formula	symmetry	system	functional	remark	result
Cr4Al	I4/m	(110) surface, 4.5 Å film	PBEsol+SOC	doubtful	density of states within about 0.2 eV of the Fermi level 0.854 states/eV per atom; largest spin moment on one atom 1.287 μB; largest orbital moment on one atom, in size 0.009 μB
Ga₃Ni₂Ca₃ (010) surface	C2/m, monoclinic	thickness t = 10.2 Å	HSEsol	doubtful	density of states within about 0.2 eV of the Fermi level 0.351 states/eV per atom